According to r2SCAN with HSE06 band edges, a sulfur-site vacancy in hexagonal yttrium oxysulphide (P-3m1, no. 164) (remark: further charges may be stable) has a no. of unpaired electrons for defect charge +2 of 0.00, a no. of unpaired electrons for defect charge +1 of 1 and a no. of unpaired electrons for defect charge 0 of 0.00.